DFT results

When an O vacancy in amorphous InGaZnO4 of low density (4.75 g/cm³) (168-atom sample no. 1) is calculated with HSE06 + transition-state theory with r²SCAN prefactors (remark: a learned potential made the glass; not checked against measurements), the activation energy of the defect's diffusivity (charge +2, 100 to 400 °C) is 1.57 eV and the log10 of the diffusivity's Arrhenius prefactor in cm²/s (charge +2, 100 to 400 °C) is -1.5.